tetragonal ZrO₂, iridium incorporated on the zirconium sublattice / DD-RSH-CAM / E_ZPL (hole capture, initial charge -1): 3.77 eV / structural relaxation energy after a defect of charge -1 captures a hole: 0.95 eV / ⟨ħω⟩ (h⁺ capture, initial q = -1): 80 meV / lower bound on the HR factor for hole capture at charge -1: 11.9 / classical hole capture barrier from the configuration coordinate diagram (initial charge -1): 2.10 eV / peak photon energy emitted if hole capture by the -1 charge state is radiative: 2.82 eV
α-Ga2O3 [R-3c], Au on Ga's site / HSE06 hybrid DFT / E_ZPL (hole capture, initial charge 0): 2.33 eV / structural relaxation energy after a defect of charge 0 captures a hole: 1.18 eV / ⟨ħω⟩ (h⁺ capture, initial q = 0): 54 meV / lower bound on the HR factor for hole capture at charge 0: 21.7 / classical hole capture barrier from the configuration coordinate diagram (initial charge 0): 0.28 eV / peak photon energy emitted if hole capture by the 0 charge state is radiative: 1.15 eV